When hexagonal Gd<sub>2</sub>O<sub>3</sub> in P-3m1, no. 164 is calculated with r²SCAN + SOC, the magneto-crystalline anisotropy energy density K<sub>MCA</sub> is 0.094 MJ/m³ and the anisotropy energy E<sub>ani</sub> is 0.021 meV per magnetic atom. When a Bi-site vacancy (V<sub>Bi</sub>) in Hf<sub>3</sub>Ni<sub>4</sub>Bi<sub>4</sub> in I-42m, no. 121 (on the 4e position, fractional coordinates 0, 0, 0.27) is calculated with HSE (remark: further charges may be stable), the (+/0) level relative to the valence band maximum is 0.33 eV and the (+/0) level's depth below the conduction band minimum is 0.23 eV. When Zr6VGa2 in P-62m is calculated with r²SCAN + SOC, the magneto-crystalline anisotropy energy density K<sub>MCA</sub> is -0.013 MJ/m³, the anisotropy energy E<sub>ani</sub> is -0.016 meV per magnetic atom and the spin magnetisation is 0.05 T. We ran r²SCAN on La<sub>2</sub>Sc<sub>2</sub>Si<sub>2</sub>N in I4/mmm, no. 139 and found that its cell volume per atom is 21.9 Å³/atom. When HgSn<sub>4</sub>Br<sub>8</sub> in C2/m, no. 12 is calculated with r²SCAN+rVV10, the Hg-site V<sub>zz</sub> is -3.12 ×10²¹ V/m², the EFG asymmetry parameter η at the Hg site is 0.71, the absolute value of eQV_zz/h at the mercury nucleus is 29.2 MHz and the highest Hg NQR frequency is 15.8 MHz. When Sb2Te3 in C2/m is calculated with HSE06 + SOC, the undoped thermopower at 600 K with ∇T along the direction of best electrical conduction is -5 μV/K, the undoped thermopower at 900 K with ∇T along the direction of best electrical conduction is -24 μV/K and the intrinsic S at T = 600 K along the principal axis with the second-largest σ is 13 μV/K. We ran HSE06 + SOC on the In<sub>0.8125</sub>Ga<sub>0.1875</sub>As<sub>0.0625</sub>P<sub>0.9375</sub>/In<sub>0.4375</sub>Al<sub>0.5625</sub>As<sub>0.5</sub>P<sub>0.5</sub> heterojunction grown on InP(001) and found that its CBO (In<sub>0.4375</sub>Al<sub>0.5625</sub>As<sub>0.5</sub>P<sub>0.5</sub> relative to In<sub>0.8125</sub>Ga<sub>0.1875</sub>As<sub>0.0625</sub>P<sub>0.9375</sub>) is 0.481 eV. When amorphous As47Te53 is calculated with r²SCAN with HSE06's shift, the calculated Tauc band gap is 0.910 eV and the refractive index at a wavelength of 1550 nm is 3.902. We ran r²SCAN+U on KEuCu<sub>2</sub>Te<sub>4</sub> in P4mm, no. 99 and found that its Weiss constant θ is 1.4 K. When Ti<sub>3</sub>IrPd<sub>2</sub> in P4/mmm, no. 123 is calculated with r²SCAN, the absolute value of eQV_zz/h at the palladium nucleus is 2.96 MHz and the highest Pd NQR frequency is 0.887 MHz. We ran r²SCAN on Cl at an interstitial site (Cl<sub>i</sub>) in amorphous O<sub>60</sub>La<sub>20</sub>Al<sub>20</sub> (arithmetic mean over sites, Fermi level at E<sub>V</sub>, with respect to molecular Cl<sub>2</sub>) (remark: the same calculation in HSE06 failed its lab check; a learned potential made the glass) and found that its formation energy of the defect with charge 0 is 0.59 eV and its formation energy of the defect with charge -1 is 0.93 eV. When Al<sub>5</sub>P<sub>3</sub>S<sub>3</sub> in Pmm2, no. 25 is calculated with r²SCAN, the refractive index for polarisation parallel to the a-axis is 2.430, the n (E ∥ b) is 2.381 and the refractive index n<sub>c</sub> (E ∥ c) is 2.409. When Sc<sub>2</sub>Fe<sub>3</sub>Ga<sub>4</sub> in Fmmm, no. 69 is calculated with r²SCAN + SOC, the Sc orbital magnetic moment (spin quantization axis along b) is -0.007 μB. We ran r²SCAN+U on Fe<sub>2</sub>SiO<sub>4</sub> in R-3, no. 148 (T/K = 300) and found that its phonon frequency below which 50% of the heat is carried is 100 cm⁻¹ and its phonon frequency below which 90% of the heat is carried is 256 cm⁻¹. We ran r²SCAN on Nb<sub>2</sub>RuAu in I4/mmm, no. 139 and found that its Au-site V<sub>zz</sub> is 2.70 ×10²¹ V/m², its EFG asymmetry parameter η at the Au site is 0.00, its absolute value of eQV_zz/h at the gold nucleus is 35.7 MHz and its highest Au NQR frequency is 17.9 MHz. When K(O<sub>2</sub>)<sub>4</sub> in P1, no. 1 is calculated with r²SCAN, the volume magnetization μ<sub>0M</sub> is 0.24 T. We ran r²SCAN on TiIr2Cu in P4/mmm and found that its Ir-site V<sub>zz</sub> is 15.0 ×10²¹ V/m² and its EFG asymmetry parameter η at the Ir site is 0.49. When the 197Au Mössbauer resonance in Ca₄AuInN₂ in Amm2 is calculated with r²SCAN, the Mössbauer quadrupole splitting of gold is -3.72 mm/s, the Au-site V<sub>zz</sub> is -34.7 ×10²¹ V/m² and the EFG asymmetry parameter η at the Au site is 0.26. We ran r²SCAN+U on A-site-ordered perovskite PrCu₃Fe₄O₁₂ (calculated at 600 K) and found that its four-phonon percentage of the total scattering rate of heat-carrying phonons is 6. We ran r²SCAN on Ba<sub>2</sub>Pt<sub>4</sub>Zn<sub>5</sub> in Fmmm, no. 69 and found that its Pt-site V<sub>zz</sub> is -12.6 ×10²¹ V/m² and its EFG asymmetry parameter η at the Pt site is 0.42. We ran r²SCAN on the 193Ir Mössbauer spectrum of Ni<sub>7</sub>IrPt<sub>4</sub> in P-3m1, no. 164 and found that its Mössbauer quadrupole splitting of iridium is 1.39 mm/s, its Ir-site V<sub>zz</sub> is 9.03 ×10²¹ V/m² and its EFG asymmetry parameter η at the Ir site is 0.00. We ran r²SCAN on FrCaBO3 in P213 (at 300 K) and found that its 90% thermal conductivity accumulation frequency at 100 nm grain size is 232 cm⁻¹. When Si substituting for Sb (Si<sub>Sb</sub>) in SbOF<sub>3</sub> in P-1, no. 2 (2i site at (0.03, 0.03, 0.21), in equilibrium with the host's decomposition products) is calculated with r²SCAN+rVV10 with HSE06 band edges (remark: further charges may be stable), the E<sub>form</sub> (E<sub>F</sub> at midgap) is 1.74 eV. We ran r²SCAN + SOC on V<sub>6</sub>Cr<sub>5</sub>Ir in Immm, no. 71 and found that its Ir orbital magnetic moment (spin quantization axis along b) is 0.046 μB and its μ<sub>orb</sub> of Ir (spins ∥ a) is 0.046 μB. We ran HSE06 + SOC on Sr<sub>2</sub>Sb<sub>2</sub>O<sub>2</sub>Te<sub>3</sub> in C2/m, no. 12 and found that its intrinsic S at T = 900 K along the principal axis with the second-largest σ is 46 μV/K. When Ti<sub>5</sub>Co<sub>6</sub>In in Cmmm, no. 65 is calculated with r²SCAN + SOC, the magneto-crystalline anisotropy energy density K<sub>MCA</sub> is 0.033 MJ/m³, the anisotropy energy E<sub>ani</sub> is 0.0057 meV per magnetic atom, the anisotropy field is 0.23 T, the hardness parameter κ is 0.57 and the theoretical maximum energy product is 25 kJ/m³. We ran r²SCAN on Nb<sub>2</sub>CoPt in P4/mmm, no. 123 and found that its EFG asymmetry parameter η at the Nb site is 0.62 and its Co-site V<sub>zz</sub> is 0.40 ×10²¹ V/m². When SrMg<sub>2</sub>Au<sub>2</sub> in I4/mmm, no. 139 is calculated with r²SCAN, the EFG asymmetry parameter η at the Au site is 0.00, the absolute value of eQV_zz/h at the gold nucleus is 225 MHz and the highest Au NQR frequency is 112 MHz. When AlP(110) [F-43m] on IrSb<sub>3</sub>(110) [Im-3] is calculated with r²SCAN+rVV10, the interface dipole potential is 0.11 eV. When Ni(CO<sub>3</sub>)(O<sub>2</sub>) in P1, no. 1 is calculated with r²SCAN+U+rVV10, the ΔE<sub>hull</sub> is 144 meV per atom and the density is 3.18 g/cm3. When Sb<sub>4</sub>Se<sub>3</sub> in R-3m, no. 166 is calculated with HSE06 + SOC, the undoped a-axis Seebeck coefficient at 900 K is 19 μV/K, the thermopower S (undoped, c direction, 300 K) is 36 μV/K, the thermopower S (undoped, c direction, 600 K) is 2 μV/K and the thermopower S (undoped, c direction, 900 K) is -75 μV/K. When CoP2O6 in C2/c (at 300 K) is calculated with r²SCAN+U, the phonon frequency below which 90% of the heat is carried is 199 cm⁻¹.